DFT results

1. BaHfN2 (barium hafnium nitride) in P4/nmm: HLE17 (remark: doubtful) hole mass (harmonic mean over directions) 0.636 m_e
2. PbCa3S4 (lead calcium sulfide) in Cmmm: HSE06 density 3.914 g/cm³, mean distance to the nearest neighbour 2.863 Å, lattice constant a 8.193 Å, lattice constant b 11.57 Å, lattice constant c 4.080 Å, mean distance from the Pb site to its 6 nearest neighbours 2.948 Å
3. MgTe in P-3m1: rev-vdW-DF2 bulk modulus 21 GPa
4. UMo4C4 (uranium molybdenum carbide) in I4/m: SevenNet-l3i5 (machine-learned potential) volume 12.2 Å³ per atom
5. VReSe4 (vanadium rhenium selenide) in Cm, 4 GPa: optB86b-vdW density of states within about 0.2 eV of the Fermi level 0.388 states/eV per atom
6. C2H6Zn in P21/c, at 6 GPa: mTASK mean electron effective mass 0.79 electron masses
7. NaPrRuH6 (sodium praseodymium ruthenium hydride) in P4/nmm: PET-OMat-S (machine-learned potential) shear modulus (Hill average) 21.82 GPa, Young's modulus (Hill average) 55.11 GPa, highest zone-centre vibration of the computed cell 1807 cm⁻¹, energy relative to the F-43m order 23.25 meV/atom, Poisson's ratio (Hill average) 0.263, longitudinal speed of sound in a polycrystal 3.926 km/s
8. Pb5SSe4 in C2/m: PBEsol volume 27.9 Å³ per atom
9. ZnZr4In5 in P4/mmm, on the lattice of MgZr4In5: LDA density of states within about 0.2 eV of the Fermi level 0.625 states/eV per atom
10. Sb4SSe3Te2 in R3m, -1% biaxial strain in the (0001) plane: TASK mean electron effective mass 0.22 electron masses
11. Ti3NbSe8 in P-6m2: r2SCAN density of states within about 0.4 eV of the Fermi level 0.607 states/eV per atom
12. Sc4Po3Te in Pm-3m: PBEsol Poisson's ratio (Hill average) 0.341, longitudinal speed of sound in a polycrystal 3.544 km/s, transverse speed of sound in a polycrystal 1.740 km/s, elastic Debye temperature 195.8 K
13. LaCuF6 in R-3: SevenNet-l3i5 (machine-learned potential) (remark: doubtful: it relaxed to a cell whose proportions differ from the given one's by over 8%; without LO-TO splitting) highest zone-center phonon frequency 559 cm⁻¹
14. NbW2Al6 in C222: LDA density of states within about 0.2 eV of the Fermi level 0.775 states/eV per atom
15. C6H6Se4 in P21: HSE06+D3 calculated band gap 1.70 eV
16. ZnSiCl6 in R-3: PBEsol mean electron effective mass 0.51 electron masses
17. CuIn4GaO8 in F-43m: r2SCAN net magnetic moment 0.02 μB per atom
18. Fe4Pt3Ni2 intermetallic in C2/m, with the lattice vectors of Fe4Pt3Pd2: PBEsol density of states within about 0.2 eV of the Fermi level 0.817 states/eV per atom, spin polarisation near the Fermi level -58.37 %, largest spin moment on one atom 2.936 μB
19. SrMg2P2O8 in R-3: mBEEF calculated smallest direct gap 6.625 eV
20. SbTeBr in P3m1, with the lattice vectors of SbSeBr: TM calculated smallest direct gap 0.899 eV
21. MoIrCu4 intermetallic in F-43m: mBEEF density of states within about 0.2 eV of the Fermi level 0.688 states/eV per atom
22. CTe2 in Pbcn: rSCAN (remark: doubtful) mean electron effective mass 0.69 electron masses
23. Ti3NbCo2 in P4/mmm: LDA volume 13.6 Å³ per atom
24. VAgCd2 intermetallic in P4/mmm: TM formation energy 0.20 eV per atom
25. Ti3CoBi intermetallic in P21/m: r2SCAN density of states within about 0.2 eV of the Fermi level 0.876 states/eV per atom
26. Sb3S3O2 in I4/mmm, biaxial ε∥ = -3%, (001) plane: r²SCAN+D3(BJ) volume 18.0 Å³ per atom
27. Y3Rh2PdIn3 intermetallic in P-62m: PET-OMAD-S (machine-learned potential) volume 20.7 Å³ per atom
28. Pu4As3P in Pm-3m, (001) biaxial strain, ε∥ = +1.5%, ε⊥ = 0: AM05 density of states within about 0.2 eV of the Fermi level 3.961 states/eV per atom, spin polarisation near the Fermi level 97.85 %, largest spin moment on one atom 4.922 μB
29. In3AlGaPAs4 in C2, biaxial ε∥ = -3%, (100) plane: PBEsol calculated band gap 0.31 eV
30. SrMg2As2O8 in P-3: MACE-MPA-0 (machine-learned potential) shear modulus (Hill average) 23.76 GPa, Young's modulus (Hill average) 63.57 GPa, elastic constant C11 106.2 GPa, elastic constant C12 52.50 GPa, elastic constant C13 42.27 GPa, elastic constant C33 102.9 GPa
31. MgAl2O4 spinel in Fd-3m: PBEsol hole mass (harmonic mean over directions) 2.663 m_e
32. Sr2TiIrO6 in C2/m, on the lattice of Sr2HfIrO6: r2SCAN calculated band gap 0.00 eV